DFT results

According to r2SCAN+rVV10, AgTlTe3 [C2/c, #15] has a hole effective mass m_h* at 8° to the [101] axis of 0.19 m_e, a m_h* along b of 0.60 m_e and a hole effective mass m_h* at 15° to the [10−1] axis of 0.82 m_e.